ωB97M-V/SMD//B3LYP-D4 predicts that In–N bond cleavage in In(OH)F(H2O)-NHIn(OH)2(H2O) (a cluster model of InN) by OH⁻ in aqueous solution (3 further explicit waters, etchant at 1 mol/L, hydrolysis) (remark: this method missed its lab check; the metal has fewer neighbors than in many solids, so may react far more easily than its film; the metal may hold too few waters; ωB97M-V's barriers on metals are below measured ones; forms with a further bridge, which can be much lower, were left out) has a gas-phase electronic part of the Gibbs energy barrier at 25 °C of 63.1 kJ/mol, a continuum solvation part of the Gibbs energy barrier at 25 °C of 2.5 kJ/mol, a zero-point part of the Gibbs energy barrier at 25 °C of -6.2 kJ/mol, a thermal enthalpy part of the Gibbs energy barrier at 25 °C of -1.2 kJ/mol and an entropic (-TΔS) part of the Gibbs energy barrier at 25 °C of 2.1 kJ/mol.